* RaPoO3 (space group R3m): r2SCAN+rVV10 magnetic moment per atom 0.00 μB per atom